DFT results

crystal; space group; case; method; result
Ir3Co7; P3m1, trigonal; biaxially strained by +0.5% in the (0001) plane; DFT-PBEsol; lattice strain perpendicular to the (0001) planes -0.315 %
SmAuSi; P4/nmm; -; MACE-MPA-0 (machine-learned potential); lowest zone-centre optic mode frequency (negative when imaginary) 60.35 cm⁻¹
ScLuAl2O6; I-42m, tetragonal; -; DFT-PBE; harmonic average of the effective mass of holes over crystal directions 1.079 m_0
Zn3SeTe2; P-3m1, trigonal; -; DFT-PBEsol; "volumetric mass density 6.910 g/cm^3; average nearest-neighbor distance ⟨d_NN⟩ 2.739 angstrom; a 3.886 angstrom; lattice parameter c 9.743 angstrom; average distance from the Zn site to its 6 nearest neighbors 2.772 angstrom"